Task: estimate the rev-vdW-DF2 result for the band of the C-C stretch of CH3 bonded to C (mixed with the rock of CH3 bonded to C; skeletal bend at S bonded to C and two Cu; one mode per cell) at the reacting site after the step EtSH → SEt* + H* (EtSH dissociates at a bond to H) on Cu(111) with no preadsorbed species (slab model with a cell area of 0.9 nm²) (remark: not checked against measurements; the product may have lower forms).
Answer: IR intensity per cell with the field normal to the surface 0.0 km/mol

Q: What does HSE06 give for migration of the B interstitial in cubic gallium monophosphide (path: the lowest for long-range travel, charge -1) (remark: a rival form or path lies close; not checked against measurements)?
A: The ΔP_min, lowest principal value of the transition-state elastic dipole tensor less the orientational average of the ground-state one (P > 0 for expansion) is -6.1 eV, the middle eigenvalue of ΔP = P_saddle − ⟨P_ground state⟩, with ⟨ ⟩ the average over orientations (positive for lattice expansion) is 0.1 eV and the largest principal value of the saddle-point elastic dipole tensor relative to the orientationally averaged ground-state dipole tensor (positive for lattice expansion) is 11.8 eV.

Task: estimate the LDA result for In2Se2Te monolayer, α-In2Se3 structure, selenium-indium-tellurium-indium-selenium from the bottom (octahedral-metal form with centred middle anion (AbCaB), at the polar phase's lattice) (remark: not checked against measurements; rough, as the gap is nearly or fully closed; the gap closes away from the polar form, so it's sensitive to the k-mesh).
Answer: energy difference ΔE with respect to the polar phase -69.12 meV per 5-atom cell

Task: estimate the PBEsol on r2SCAN geometries result for a Ca substitutional on Si (CaSi) in Mo3Si (trimolybdenum silicide) [Pm-3n] (remark: not checked against measurements).
Answer: solution energy of Ca relative to bulk Ca and bulk Si 5.23 eV

Task: estimate the HSE06 result for a defect pair of a C substitutional on Al and a La substitutional on Al (CAl–LaAl) in α-aluminum(III) oxide (charge 0, spin 1/2, about C1 symmetry, nucleus: O with 1 C at 1.34 Å, 2 Al at 1.90 to 2.10 Å and 1 La at 2.19 Å, 1.34 Å from the atom with the most spin).
Answer: a_iso(¹⁷O) -37.0 MHz, A_dip(¹⁷O) (A∥ = A_iso + 2A_dip) -13.6 MHz, ¹⁷O quadrupole coupling constant -8.44 MHz, ηQ 0.24, Voronoi atomic spin population ρ 0.070 electrons and s-projected spin magnetization within the atom's PAW sphere 0.004 electrons

Q: What does HSE06-D3(BJ)//r2SCAN+rVV10 give for the reaction Ga(CH3)2* + H* → GaCH3* + CH4(g) (elimination from an adsorbed fragment; the group's CH3 leaves with the other site's H) at two bonded surface atoms (Ge-Ga(CH3)2 and Ge-H) on otherwise H-terminated Si(110) (computational cell spanning 1.25 nm^2) (remark: its k-points omit Γ, so the gap may be too wide)?
A: The theoretical pre-reaction bandgap of the thin slab with surface states included is 2.46 eV, the pre-reaction HOMO level of the slab relative to E_vac is -5.29 eV, the energy of the slab's lowest unoccupied state relative to the vacuum level before reaction is -2.83 eV, the theoretical E_gap (thin slab, incl. surface states, TS) is 2.30 eV, the theoretical thin-slab band gap with surface states for the product surface after any gaseous product has desorbed is 2.10 eV and the ε_HOMO of the product slab relative to the vacuum level after removal of any volatile product is -4.82 eV.

Q: What does r²SCAN give for an In atom (bonded to 5 O; to 4 O without the defect; 3.77 Å from the defect) at an O vacancy (charge +2; the missing O was bonded to 2 In and 2 Ga; nearest metals Ga at 2.3 Å, In at 2.3 Å, Ga at 2.4 Å, In at 2.6 Å and Ga at 3.4 Å) in amorphous InGaO_x (In/Ga = 3/1) (remark: not checked against measurements; a learned potential made the glass; includes a lasting rearrangement of the glass; without the cell's charged background, about 0.2 eV higher per unit of positive charge; with the core hole its sign may differ)?
A: The In 1s binding energy shift without final-state effects, relative to the In average in the defect-free film is 0.44 eV and the ΔEB(In 1s, initial state) with respect to the same site in the defect-free cell is 0.20 eV.

Task: estimate the ωB97X-D3(BJ) result for gaseous Ti(OMe)4(OMe2) (name: (dimethyl ether)tetramethoxotitanium).
Answer: shortest central atom–ligand distance d(Ti–O) 1.801 angstrom, maximum Ti–O distance (central atom to ligand) 2.361 angstrom, O-Ti-O bond angle (min.) 80 deg and θ_max(O–Ti–O) 179 deg

Task: estimate the transition-state theory on r2SCAN+rVV10 result for the reaction Ga-O + NH3 → Ga-NH2 + H-O of one molecule with one Ga-O bond in Ga2O3 glass (one representative bond, d(Ga–O) = 1.88 Å, forming ∠Ga–O–Ga = 123° and 136°, attacked Ga bound to 4 O, leaving O to 3 Ga) (remark: not checked against measurements; a learned potential made the glass; other bonds change too; may be several orders of magnitude too high; the search is unsure in glasses with a metal; includes the molecule's move from another atom, where it may react more easily; the attacked bond doesn't fully break; no tunnelling or back reaction).
Answer: log₁₀ k (k in s⁻¹, from the reactant complex, 25 °C) -9.9

Q: What does G0W0@ωB97X-D3(BJ)//ωB97X-D3(BJ) give for gaseous InMe(OSiH3) (name: methyl(siloxo)indium) (remark: not checked against measurements)?
A: The IE of occupied level 1, numbered from the top with degenerate levels merged is 8.0 eV, the IE of occupied level 2, numbered from the top with degenerate levels merged is 10.4 eV, the IE of occupied level 3, numbered from the top with degenerate levels merged is 10.6 eV, the IE of occupied level 4, numbered from the top with degenerate levels merged is 10.8 eV, the IE of occupied level 5, numbered from the top with degenerate levels merged is 11.0 eV and the IE of occupied level 6, numbered from the top with degenerate levels merged is 11.6 eV.

Q: What does HSE06 on r2SCAN geometries give for an O atom (bonded to 3 In and 1 Ga; 3.86 Å from the defect) at an O vacancy holding one H (charge +1; as H on metal; the missing O was bonded to 4 In; nearest metals In at 2.0 Å, In at 2.2 Å, In at 2.3 Å, In at 2.6 Å and In at 3.6 Å) in amorphous In-Ga oxide (In:Ga = 2:1) (remark: such values missed their lab check; a learned potential made the glass)?
A: The ¹⁷O quadrupole coupling C_Q (eQV_zz/h) is -2.01 MHz.

Q: What does ωB97M-V/SMD//B3LYP-D4 give for the aqueous cleavage of the Si-N bond of Si(CH3)(NH2)2-NHSiH3 (a cluster model of SiCN) by HF with H3PO4 (3 further explicit waters, etchant at 1 mol/L, its parts already together, associative path) (remark: this method missed its lab check; the change with temperature is unreliable; probably overstates the barrier, as another protonated group would leave first; another of the molecules may react from a side branch more easily; ωB97M-V's Si-N barriers are far below those from measured etch rates)?
A: The Gibbs energy of activation at 80 °C taken as the largest increase from the reactants or any preceding minimum is 43.3 kJ mol⁻¹, the log10 of the pseudo-first-order Eyring rate constant per bond in s⁻¹ at 80 °C and 1 mol/L preassociated etchant is 6.5, the Gibbs energy of activation at 160 °C taken as the largest increase from the reactants or any preceding minimum is 44.0 kJ mol⁻¹ and the log10 of the pseudo-first-order Eyring rate constant per bond in s⁻¹ at 160 °C and 1 mol/L preassociated etchant is 7.7.

Q: What does HSE06-D3(BJ)//r2SCAN+rVV10 give for the etch step (*Ge)(*GeH)2Ge• + C2F6(g) → (*Ge)(*GeH)2GeF + CF3(CF2)(g) (the dangling bond taking F from C2F6) on Ge(110), with one H on each top Ge atom (1.36 nm² cell) (remark: this method missed its lab check on barriers; semilocal DFT tends to lower or remove radicals' barriers)?
A: The barrier height ΔE‡ above the adsorbed pre-reaction complex is 1.53 eV, the ETS (relative to separated reactants) is 1.36 eV, the energy barrier for the back reaction from the adsorbed product complex is 1.05 eV and the effective barrier (largest energy rise from an earlier to a later state along the pathway, including desorption) is 1.53 eV.

Q: What does DD-PBE0 on r2SCAN geometries give for an excess Cu atom dissolved in P-doped SiO2 glass with P:Si of 1:8 (in charge state 0, mean value across supercells) (remark: not checked against measurements; the glass is a bond-switching model; an electronic state is unsure)?
A: The migration barrier over 10 Å from the lowest-energy site is 1.07 eV.

Q: What does HSE06 give for a defect pair of substitutional Bi and Cl at an interstitial site (Bi_{Si}–Cl_{i}) in diamond cubic elemental silicon [Fd-3m] (N↑ − N↓ equivalent to 1 μB at q = +1 and 0 μB at q = 0) (remark: it has rearranged away from the named sites; one charge is never the lowest (negative U); the pair isn't bound at some charges; such energies were too low in their lab check)?
A: The vertical emission energy for radiative capture of an electron by the defect in charge state +1 is 0.56 eV, the vertical defect-to-conduction-band transition energy, initial charge 0 is 0.82 eV, the vertical transition energy for radiative hole capture, initial charge state 0 is 0.32 eV and the E_opt (vertical), hole photoionization to the valence band from charge +1 is 0.59 eV.

Q: What does binary-encounter-Bethe (BEB) theory on G0W0 levels//ωB97X-D3(BJ) give for gaseous SnMe(NMe2)3 (name: tris(dimethylamido)(methyl)tin) (remark: this method missed its lab check)?
A: The maximum of the total ionization cross section σ_ion(E) for electron collisions is 33.9 Å².

Task: estimate the HSE06 ΔSCF on r2SCAN geometries result for a Ga atom (with a share of the trapped electrons; neighbours O at 1.90, 1.90 and 1.94 Å; nearest metal Ga at 2.65 Å; 1.55 Å from the defect) at an O vacancy (charge 0; the missing O was bonded to 3 Ga; nearest metals Ga at 1.5 Å, Ga at 1.6 Å, Ga at 2.1 Å, Ga at 3.3 Å and Ga at 3.4 Å) in amorphous InGaO_x (In/Ga = 1/5) (remark: not checked against measurements; a learned potential made the glass).
Answer: Ga 2p BE shift vs. mean Ga BE of the defect-free film -0.19 eV

Task: estimate the r²SCAN result for polar orthorhombic (Pca21) Hf0.25Zr0.75O2 with Ba on 3.12% of the cation sites and compensating vacancies on 1.56% of the O sites (stress-free, one quasi-random Zr24Hf7BaO63 cell) (remark: not checked against measurements).
Answer: one third of the trace of the optical dielectric tensor 4.93

Task: estimate the B3LYP-D4/C-PCM result for Ga-N bond breaking by H3PO4(aq) in GaN modeled as a GaCl2(H2O)-NHGa(OH)2(H2O) cluster (3 additional explicit waters, etchant concentration 1 mol/L, via initial coordination of the entering group to the metal) (remark: this method missed its lab check; the metal has fewer neighbors than in many solids, so may react far more easily than its film; the metal may hold too few waters; ωB97M-V's barriers on metals are below measured ones; forms with a further bridge, which can be much lower, were left out).
Answer: rise in G at 25 °C evaluated between the same two points as the ωB97M-V barrier 75.8 kJ mol⁻¹

Task: estimate the r2SCAN on r2SCAN+rVV10 geometries result for a C atom (bonded to 2 H, N and C; one of 4 alike) of intact adsorbed SiH2(NEt2)2 on dried amorphous SiO2 substrate with exposed, strained silicon sites and 1.4 × 10¹⁴ free OH groups per cm² (adsorbed at a surface density of 0.69 × 10¹⁴ per cm²) (remark: one small patch, and a learned potential made the glass; the surface is metastable, as it has a lower form; at best metastable, as a reacted form is lower).
Answer: ground-state Bader charge of C 0.40 e, atoms-in-molecules (AIM) charge on C with the core vacancy present and its charge counted -0.75 e, gain in QTAIM electron population of the adsorbate due to the core hole (exaggerates the charge transfer) 0.07 and spread of the C 1s initial-state shifts across like atoms (highest minus lowest) 0.42 eV

Task: estimate the r²SCAN result for a Rh substitutional on Ta (RhTa) in Ta2N (tantalum heminitride) [P-31m] (chemical potentials bounded by the elemental phases or spontaneous vacancy formation, competing compounds not considered) (remark: not checked against measurements).
Answer: defect formation energy of dissolved Rh, Ta-rich chemical potentials, bulk Rh reference 2.15 eV and defect formation energy of dissolved Rh, N-rich chemical potentials, bulk Rh reference 0.61 eV

Task: estimate the r2SCAN with HSE06 band edges result for an As substitutional on O (AsO) in ferroelectric orthorhombic hafnium(IV) oxide (Wyckoff 4a site, coordinated by 3 Hf and 1 O, mean neighbour distance 2.21 Å) (remark: an unsure finite-size correction; the host's gap may be too narrow; this method missed its lab check).
Answer: transition level (7+/5+) above Ev 1.69 eV and transition level (7+/5+) below Ec 4.39 eV

Q: What does HSE06-D3//r2SCAN+rVV10 give for NH2 on the fully C–H terminated 4H-SiC(000-1) surface (associative (non-dissociative) adsorption at 1.02 nm⁻²) (remark: not checked against measurements; at best metastable, as a reacted form is lower in r2SCAN+rVV10; a bond of the surface opens)?
A: The adsorbate binding energy Eb (more negative = stronger binding) is -0.35 eV.

Q: What does r2SCAN-D4//ωB97X-D3(BJ) give for the gas-phase ion-pair formation e⁻ + La(NMe2)2(OH) → La(NMe2)(OH)⁺ + NMe2⁻ + e⁻ (remark: not checked against measurements)?
A: The thermochemical threshold Eth(0 K) is 7.39 eV.